According to GGA-PBEsol, CdO (Fm-3m) (+0.75% uniaxial strain along [001]) has a wavenumber of the lowest-lying optical phonon at the Brillouin zone centre (negative if imaginary) of 237.1 1/cm.